Computed values

1. Ruddlesden-Popper Sr4Ti3O10 with 1 Zr for Ti in 2 formula units, stress-free, space group C2/m, the ideal Ruddlesden-Popper cell's axes a ≤ b: PBEsol on r²SCAN+rVV10 geometries (remark: not checked against measurements) average Born effective charge of Sr along the a axis 2.44 e, avg. Sr Born effective charge (BEC, bb component) 2.44 e, avg. Sr Born effective charge (BEC, cc component) 2.69 e, average Born effective charge of Ti along the a axis 6.95 e, avg. Ti Born effective charge (BEC, bb component) 6.95 e, avg. Ti Born effective charge (BEC, cc component) 6.05 e
2. amorphous InGaZnO4 with 7.7 oxygen atoms per nm² of its clean surface exchanged for fluorine at 2 F per O, surface unit cell of 1.16 nm²: r²SCAN+rVV10 (remark: a rebuilt layer, which a real surface needn't reach; from a provisional projection; one patch of a glass that a learned potential made) mean F-Zn ICOHP (added F bonded to 1 Ga and 1 Zn) -1.23 eV, mean F-Zn bond order ICOBI (added F bonded to 1 Ga and 1 Zn) 0.14, mean F-Ga ICOHP (added F bonded to 1 Ga and 1 Zn) -5.69 eV, mean F-Ga bond order ICOBI (added F bonded to 1 Ga and 1 Zn) 0.49
3. gaseous As(OEt), name: ethoxoarsenic: ωB97M-V//ωB97X-D3(BJ) As 4p character of the excess-electron orbital in the relaxed anion 94 %, root-mean-square orbital radius r_rms of the excess electron (relaxed anion) 1.9 angstrom
4. the reaction RuH2(PF3)4* + H* → RuH(PF3)4* + H2* on Ru(0001): harmonic transition-state theory on r²SCAN+rVV10//rev-vdW-DF2 (remark: the same calculation in rev-vdW-DF2 missed its lab check on barriers; an adsorbed state has a lower form, perhaps behind a barrier; only an estimate, as no saddle converged) log10 of the forward rate constant in s⁻¹ at 200 °C, per site at unit coverages 13.0, log10 of the forward rate constant in s⁻¹ at 300 °C, per site at unit coverages 13.1, log10 of the forward rate constant in s⁻¹ at 400 °C, per site at unit coverages 13.1
5. antimony-doped SnO2 (space group P42/mnm) with 4.17% of the tin substituted (1.1×10²¹ dopant atoms/cm³), regularly spaced neutral dopants, constrained to the pristine r2SCAN cell, no SO coupling: TASK on r²SCAN geometries (remark: not checked against measurements; the Fermi level is uncertain) Fermi level position above the CBM 1.194 eV
6. amorphous SiO2 with 4.1 OH per nm², reaction O-H* + RuCp2 → O-Ru(C5H5)* + CpH (RuCp2 = bis(cyclopentadienyl)ruthenium) at a full inhibitor layer of acetic acid (bound by AcOH + OH* → C2H3O2* + H2O; 3.4 per nm²), 1.45 nm² cell: HSE06-D3(BJ)//r²SCAN+rVV10 (remark: not checked against measurements; one patch of a glass that a learned potential made; the separated products may be too high; the slab has a lower form) energy of the separated products relative to the separated reactants 2.24 eV
7. an interstitial O2 molecule in amorphous In-Ga-Zn oxide (In:Ga:Zn = 1:1:4), charge -1, as a superoxide ion, with O bonded to Zn at 2.16 Å, In at 2.41 Å, and O bonded to Zn at 2.01 Å: r2SCAN (remark: a learned potential made the glass) d_O–O 1.322 angstrom, maximum harmonic wavenumber ν̃_max of the defect atoms, host held fixed 1182 1/cm, mean q_Bader of that O -0.39 e
8. CF2 on Si0.5Ge0.5(100)-(2×1):H, one H on every dimer atom, undissociated, 0.82 molecules/nm²: RPBE-D3//r²SCAN+rVV10 (remark: not checked against measurements; one random arrangement of the alloy; at best metastable, as a reacted form is lower in r2SCAN+rVV10) binding energy to the surface (negative if bound) -0.11 eV